ZnAl7 in P4/mmm by PET-OMAD-S (machine-learned potential) → B0 76 GPa
GaAlPSb in P3m1 by r²SCAN → B0 69 GPa
Mo2SeTe3 in P3m1 by PBE+D3(BJ) → B0 50 GPa
CuZnO2 in P3m1 by SevenNet-0 (machine-learned potential) → B0 123 GPa
InS in P-6m2 by PBE+D3(BJ) → B0 30 GPa
cubic lead hafnium oxide by vdW-DF → B0 154 GPa; vs measured: PbHfO3 (orthorhombic perovskite, Pbam): bulk modulus 142 GPa
Ba2LaAg5Te6 in C2/m by MACE-MPA-0 (machine-learned potential) → B0 32 GPa
Mg2PdZn in P4/mmm by revPBE → B0 59 GPa